First-principles data

4H-SiC, Ga(Si)-F(C), 4H polytype, charge 0, on the Si site with 4 C at 1.89 to 1.90 Å and the C site with 4 Si at 1.89 Å, atom: F with 1 Si at 1.66 Å and 1 Ga at 2.07 Å, part of the defect
functional: PBEsol ΔSCF on r2SCAN geometries
remark: such values missed their lab check, which had only other elements
F 1s BE shift referenced to the fluorine-on-carbon defect with charge +1: -1.06 eV

clean (111) surface of rhodium, band of the Si-Cl stretch of Cl bonded to Rh and Si (one mode per cell) at the reacting site before the step SiH2Cl* → SiH2* + Cl* (earlier: SiH2Cl2 dissociates at its bond to Cl), supercell cross-section 1.0 nm²
functional: r2SCAN+rVV10
remark: not checked against measurements
out-of-plane IR intensity per cell: 1.8 km/mol

Br-terminated Ge(100)-(2×1) (one Br per dimer atom), etch step (*Ge)2(*GeBr)GeBr + Br2(g) → (*Ge)(*GeBr)GeBr2 + *GeBr (Br2 breaking the Ge-Ge back bond), supercell cross-section 1.28 nm²
functional: r2SCAN+rVV10
shorter newly formed Ge-Br bond length in the product: 2.35 Å
new Ge–Br bond length in the final state, longer of the two: 2.39 Å

HfC [No. 225], vacancy-assisted rhenium migration, Hf-site substitutional–vacancy pair, vacancy also on the Hf site
functional: optB86b-vdW on r2SCAN geometries
remark: not checked against measurements
impurity–vacancy binding energy (positive if attractive): 1.08 eV